Simulation summary

SiO$_2$ [Pccn, no. 56]; r2SCAN0; theoretical bandgap: 8.65 eV [experiment: SiO2 (phase not stated): band gap = 9.0 eV (300 K)]
WSnO$_5$ [Pmn2$_1$, no. 31], biaxial ε$_∥$ = -3%, (010) plane; r2SCAN meta-GGA; average in-plane normal stress (+ tensile, − compressive): -14.29 GPa
WNb$_3$O$_8$ [Cmmm, no. 65]; rSCAN (remark: doubtful: it includes the strain energy of another functional's geometry); E$_{form}$: -2.59 eV/atom
CaZn3O4 [I-42m]; MACE-MPA-0 (machine-learned potential); frequency of the lowest Γ-point optical mode (negative values denote imaginary frequencies): 128.9 cm-1
HgMg3S2Se2 [Pmm2]; DFT (PBEsol) (remark: without LO-TO splitting); highest-frequency Γ mode without LO–TO splitting: 356 cm-1
FeSi-type CoSi; GFN1-xTB (tight binding); frequency of the lowest Γ-point optical mode (negative values denote imaginary frequencies): 165.4 cm-1
VNbTaC$_2$ [R3m, no. 160]; PET-OMAD-S (machine-learned potential); frequency of the lowest Γ-point optical mode (negative values denote imaginary frequencies): 100.9 cm-1
Hg$_6$SeS$_2$Te$_3$ [P31m, no. 157]; Stillinger-Weber (force field) (remark: without LO-TO splitting); highest-frequency Γ mode without LO–TO splitting: 325 cm-1
Sn$_3$NbS$_7$Se [P3m1, no. 156]; PBE+D3(BJ) (remark: doubtful); DOS within ~0.4 eV of E$_F$: 0.340 states/eV per atom
ordered InP$_{0.5}$As$_{0.5}$ [P$\bar{4}$m2, no. 115]; revPBE (remark: without LO-TO splitting); highest-frequency Γ mode without LO–TO splitting: 275 cm-1
TaW6Mo [R-3m]; EAM (force field); elastic stiffness constant C$_{44}$: 137.4 GPa; Poisson's ratio (Hill): 0.290; longitudinal sound velocity v$_l$ (polycrystalline): 5.152 km/s; speed of sound (shear waves, polycrystal): 2.801 km/s; Debye temperature from elastic constants: 368.5 K
PtCuAl4 [P4/mmm]; MACE-MPA-0 (machine-learned potential) (remark: without LO-TO splitting); highest-frequency Γ mode without LO–TO splitting: 335 cm-1
SnS$_2$ [I$\bar{4}$2d, no. 122]; optB88-vdW (remark: doubtful: it includes the strain energy of another functional's geometry); E$_{form}$: -0.45 eV/atom [experiment: SnS2 (berndtite, P-3m1): formation enthalpy = -36.7 kcal/mol, or -0.53 eV/atom]
TiZnO$_3$ [Pm$\bar{3}$m, no. 221], at 8 GPa; DFT (PBEsol); average volume per atom: 10.5 Å³ per atom
ScKPBr [R3m, no. 160]; DFT (PBE); Voigt–Reuss–Hill shear modulus: 17.65 GPa; E$_{VRH}$: 45.07 GPa; elastic stiffness constant C$_{11}$: 62.03 GPa; elastic stiffness constant C$_{12}$: 25.89 GPa; elastic stiffness constant C$_{13}$: 17.35 GPa
Ga$_5$Ca [F$\bar{4}$3m, no. 216], at 2 GPa; r2SCAN+D3(BJ); density of states at the Fermi level: 0.565 states/eV per atom